{"formula": "Cl6 Co1 Ir1", "case": "2D sheet, +2.25% biaxial strain in its plane", "xc": "LDA", "energy relative to the unstrained cell [meV/atom]": 7.259, "mean in-plane stress, positive in tension [N/m]": 1.440}